Compound	Space group	Method	Remark	Result	lab value
DyRh2Si2	I4/mmm	DFT (PBE)	4f levels left out	calculated band-gap energy 0.0 eV	-
TaAl2O5F	C2/m	r2SCAN+D4	-	formation energy -3.3 eV/atom	-
VKCl3	P63/mmc	PBE+U	-	density ρ 2.45 g cm⁻³	-
Bi2GeTe4	R-3m	hybrid DFT (HSE06)	-	calculated minimum vertical gap between the valence and conduction bands 1.09 eV	band gap = 0.18 eV